DFT results

According to r2SCAN, Sm4Mg7Ge6 [C2/m] has a formation energy from the elements of -0.6 eV per atom.